Task: estimate the PET-OMat-S (machine-learned potential) result for CrMo$_{3}$B$_{4}$ (#8).
Answer: formation energy per atom -0.48 eV atom⁻¹

Task: estimate the HSE06 result for the (100) Ta$_{3}$V$_{2}$C$_{5}$ surface (#12) (film thickness 13.3 Å) (remark: doubtful: it includes the strain energy of another functional's geometry).
Answer: surface energy γ 3.36 J/m²

Q: What does HSE06 give for Cu$_{2}$CdHg$_{3}$Ga$_{2}$Se$_{8}$ (#5)?
A: The calculated E$_{g}$ is 0.68 eV.

Q: What does PBEsol give for Co5Ni3Ag2 (P3m1)?
A: The DOS within ~0.4 eV of E$_{F}$ is 1.010 states/eV per atom, the spin polarization P close to the Fermi level is -63.96 % and the largest atomic spin magnetic moment is 1.760 μB.

Task: estimate the PBEsol result for the (110) surface of Ba2YOsO6 (Fm-3m) (8.8 Å film) (remark: not the ground state).
Answer: net magnetic moment μ 0.17 μ_B/atom

Task: estimate the MS0 result for indium-site cadmium ($\mathrm{Cd_{In}}$) in HfPdAgIn (#216) (site fraction 1/8) (remark: doubtful: it includes the strain energy of another functional's geometry).
Answer: ΔE$_{sub}$ 0.41 eV

Task: estimate the PET-OMat-S (machine-learned potential) result for the (110) W$_{2}$IrPt surface (#123) (film thickness 5.8 Å).
Answer: surface energy γ 3.08 J/m²

Q: What does HSE06 give for the neutral silicon vacancy ($\mathrm{V_{Si}}$) (site 2 of 4) in Si$_{7}$C$_{3}$ (#119) (calculated in a cell of 50 atoms)?
A: The DOS within ~0.4 eV of E$_{F}$ is 0.029 states/eV per atom.

Q: What does HISS give for the (11$\bar{2}$0) BaYPd$_{2}$Ga$_{2}$ surface (#164) (film thickness 4.5 Å)?
A: The calculated E$_{g}$ is 0.00 eV.

Task: estimate the r2SCAN+SOC result for Mg$_{2}$RhAu (#225).
Answer: formation energy per atom -0.57 eV atom⁻¹

Task: estimate the AM05 result for the neutral titanium vacancy ($\mathrm{V_{Ti}}$) (site 2 of 2) in ZrTi$_{3}$N$_{2}$ (#38) (24-atom host supercell, chemical potentials taken from the elemental phases) (remark: doubtful: it includes the strain energy of another functional's geometry).
Answer: defect formation energy 4.32 eV

Q: What does PBEsol give for a film with its surfaces parallel to the (110) planes of VWFe$_{2}$ (approximately 8 Å thick, with Ni on the outermost Fe sites)?
A: The DOS within ~0.2 eV of E$_{F}$ is 0.824 states/eV per atom.

Task: estimate the HISS result for ScTiCu4Al2 (Fddd).
Answer: DOS within ~0.4 eV of E$_{F}$ 0.234 states/eV per atom

Task: estimate the r2SCAN+SOC result for the (10$\bar{1}$0) YAlSi surface (#189) (film thickness 6.0 Å).
Answer: electron work function 3.01 eV

Task: estimate the r2SCAN+SOC result for Mg$_{3}$IrCu$_{2}$ (#164).
Answer: average volume per atom 15.0 Å³ per atom

Task: estimate the PBEsol result for FeMnPtPd2Ni3 (Pm).
Answer: formation energy per atom 0.00 eV atom⁻¹